At the RPBE//rev-vdW-DF2 level, Al(N(CH<sub>3</sub>)<sub>2</sub>)3* + TiF<sub>4</sub>* → Al(N(CH<sub>3</sub>)<sub>2</sub>)3F* + TiF<sub>3</sub>* on the Al-terminated Al<sub>3</sub>Ti(110) surface (remark: this method puts whole depositions too far uphill) shows a ΔE<sub>r</sub> (each adsorbed species calculated separately) of 0.90 eV.
According to r2SCAN-D4/SMD//B3LYP-D4, aqueous Al-O scission with HCl as the etching species (AlF<sub>2</sub>(H<sub>2</sub>O)-OAl(OH)<sub>2</sub>(H<sub>2</sub>O) cluster for Al<sub>2</sub>O<sub>3</sub>) (via initial addition of the incoming ligand to the metal, 1 M etchant as a preformed complex, 3 added explicit waters) (remark: this method missed its lab check; the metal has fewer neighbors than in many solids, so may react far more easily than its film; the metal may hold too few waters; ωB97M-V's barriers on metals are below measured ones; forms with a further bridge, which can be much lower, were left out) has an effective activation Gibbs energy at 25 °C (maximum rise above the lowest preceding minimum, reactants included) of 48.3 kJ/mol and a log10 of the Eyring rate constant per bond (s⁻¹) at 25 °C and 1 M preassociated etchant of 4.3.
At the r2SCAN+rVV10 level, antipolar orthorhombic Pbca ZrO<sub>2</sub> with a germanium cation fraction of 6.25% (epitaxially strained to the (001) plane of the polar phase at +3% biaxial strain, in its own lowest-energy orientation, single Zr<sub>30</sub>Ge<sub>2</sub>O<sub>64</sub> SQS) (remark: not checked against measurements) shows a total energy minus that of the monoclinic film of 116.8 meV per formula unit.
At the scalar-relativistic ωB97M-V level, an isolated Al⁰–Pd⁰ atom pair (pair energy minus the sum of the isolated-atom energies, lowest state found) (remark: not checked against measurements) shows an interaction energy at a separation of 0.5 Å of 1133.8 eV, an interaction energy at a separation of 0.6 Å of 645.8 eV, an interaction energy at a separation of 0.7 Å of 391.0 eV, an interaction energy at a separation of 0.8 Å of 245.9 eV, an interaction energy at a separation of 0.9 Å of 156.2 eV and an interaction energy at a separation of 1 Å of 97.78 eV.
At the r2SCAN-D4//ωB97X-D3(BJ) level, the ionizing electron–SnH<sub>2</sub>(NH<sub>2</sub>)<sub>2</sub> collision in the gas phase that yields the SnH<sub>2</sub>(NH<sub>2</sub>) cation, a neutral NH<sub>2</sub> fragment and 2 free electrons (remark: not checked against measurements) shows a thermochemical threshold E<sub>th</sub>(0 K) of 9.91 eV.
At the DD-PBE0 level, V_O in amorphous In-Ga-Zn-O (In:Ga:Zn = 1:2:1 at. ratio) (E<sub>F</sub> − E<sub>CBM</sub> = 0, Δμ = 0 with respect to ½O<sub>2</sub>) (remark: a learned potential made the glass; not checked against measurements) shows a std. dev. of formation energy over sites, q = +2 of 0.77 eV and a std. dev. of formation energy over sites, q = 0 of 0.30 eV.
At the r²SCAN level, an O atom (bonded to 1 In and 3 Zn at 1.94 to 2.20 Å) (the higher in coupling of 2 such) in amorphous In-Ga-Zn oxide (In:Ga:Zn = 1:1:4) (defect-free, quenched sample 1) (remark: such values missed their lab check; a learned potential made the glass) shows a ¹⁷O C_Q of 2.63 MHz and a quadrupolar asymmetry of 0.81.
According to transition-state theory with Eckart tunneling on ωB97M-V//ωB97X-D3(BJ), the exchange reaction WCl<sub>5</sub>(g) + SiH(CH<sub>3</sub>)<sub>3</sub>(g) → WHCl<sub>4</sub>(g) + SiCl(CH<sub>3</sub>)<sub>3</sub>(g) (remark: not checked against measurements; strong spin-orbit coupling is left out) has a log10 of the fraction of collisions leading to reaction at 100 °C (high-pressure limit) of -8.5, a log10 of the fraction of collisions leading to reaction at 200 °C (high-pressure limit) of -7.9, a log10 of the fraction of collisions leading to reaction at 300 °C (high-pressure limit) of -7.5 and a log10 of the fraction of collisions leading to reaction at 400 °C (high-pressure limit) of -7.1.